DFT results

r2SCAN+rVV10 predicts that tantalum selenide (TaSe$_2$) in No. 12 has an effective mass of electrons at an angle of 6° to the normal of the (100) plane of 0.25 m_e, a m$_e$* along b of 0.52 m_e and an effective mass m$_n$* for electrons 6° away from the c axis of 0.84 m_e.